Computed values

Within DFT (r2SCAN), Y2NiRuGa4 [Amm2] is found to have a volume-specific absorption cross-section σ$_{abs}$/V of a small sphere in H₂O (400–700 nm) of 17 μm²/μm³ and a volume-specific absorption cross-section σ$_{abs}$/V of a small sphere in H₂O (700–1350 nm) of 6.1 μm²/μm³.